Computed values

When 2H-MoS2 (P63/mmc) with N on 2.08% of the S sites (7.7×10²⁰ cm⁻³) (bulk layered crystal, periodic array of neutral dopants, at the undoped r2SCAN+rVV10 lattice, no spin-orbit coupling) is calculated with LAK on r2SCAN+rVV10 geometries (remark: not checked against measurements), the depth of the Fermi level below the VBM (pristine host, same hole density, compensating jellium) is 0.385 eV. When bulk InSb (F-43m) in which 3.12% of the indium sites are occupied by cadmium (impurity density 4.5×10²⁰ cm⁻³) (neutral dopants in a periodic supercell, lattice constants fixed at the undoped r2SCAN+rVV10 values, without SOC) is calculated with HSE06 on r2SCAN geometries (remark: not checked against measurements), the depth of the Fermi level below the VBM is 0.201 eV and the Fermi level position below the conduction band minimum is 0.510 eV. We ran TASK on r2SCAN+rVV10 geometries on HfS2 (P-3m1) with N on 5.56% of the S sites (1.7×10²¹ cm⁻³) (bulk layered crystal, periodic array of neutral dopants, at the undoped r2SCAN+rVV10 lattice, no spin-orbit coupling) (remark: not checked against measurements) and found that its hole Fermi energy Ev − EF of the undoped host at equal hole density in the rigid-band approximation is 0.255 eV and its N(EF) of the undoped host with rigid bands at the same hole concentration is 1e+22 per eV per cm³. When Si3Ge (P-4m2) with Be on 2.08% of the Si sites (7.5×10²⁰ cm⁻³) (ordered alloy, periodic array of neutral dopants, site beside 2 Si and 2 Ge, at the undoped r2SCAN lattice, site symmetry mm2, no spin-orbit coupling) is calculated with HSE06 on r2SCAN geometries (remark: not checked against measurements; another form is close in energy, and other methods may prefer it), the depth of the Fermi level below the VBM (pristine host, same hole density, compensating jellium) is 0.446 eV. We ran TASK on r2SCAN geometries on Fd-3m Ge_(1−x)Zn_x with x = 0.781% (3.4×10²⁰ substitutional Zn atoms per cm³) (neutral dopants in a periodic supercell, undoped r2SCAN lattice parameters, without SOC, CBM taken at L) (remark: not checked against measurements) and found that its depth of the Fermi level below the VBM (pristine host, same hole density, compensating jellium) is 0.360 eV. When bulk AlAs (F-43m) in which 3.12% of the aluminum sites are occupied by zinc (impurity density 6.8×10²⁰ cm⁻³) (periodically doped with neutral impurities, r2SCAN cell parameters from before doping, excluding SOC) is calculated with r²SCAN (remark: not checked against measurements), the hole Fermi energy Ev − EF of the undoped host at equal hole density in the rigid-band approximation is 0.144 eV and the N(EF) of the undoped host with rigid bands at the same hole concentration is 7e+21 per eV per cm³. We ran LAK on r2SCAN geometries on bulk GaSb (F-43m) in which 3.12% of the gallium sites are occupied by mercury (impurity density 5.5×10²⁰ cm⁻³) (neutral dopants in a periodic supercell, lattice constants fixed at the undoped r2SCAN+rVV10 values, without SOC) (remark: not checked against measurements) and found that its hole Fermi energy Ev − EF of the undoped host at equal hole density in the rigid-band approximation is 0.255 eV and its N(EF) of the undoped host with rigid bands at the same hole concentration is 3.4e+21 per eV per cm³.